DFT results

At the HSE06 level, the C–Sc complex (C_N–Sc_Al) in AlN (q = 0, S = 1/2, approximately C_3v symmetry) shows a sum of Al atomic spin populations of 0.04 electrons, a sum of C atomic spin populations of 0.68 electrons, a sum of N atomic spin populations of 0.15 electrons and a sum of Sc atomic spin populations of 0.14 electrons.
At the DD-PBE0 on HSE06 geometries level, Si replacing Al (Si_Al) in theta-Al₂O₃ (q = 0, S = 1/2, 4-fold coordinated Al site with a mean O–Al distance of 1.77 Å, approximate C1 symmetry) (remark: this charge is never the stable one) shows a sum of Al atomic spin populations of 0.22 electrons, a sum of O atomic spin populations of 0.41 electrons and a sum of Si atomic spin populations of 0.38 electrons.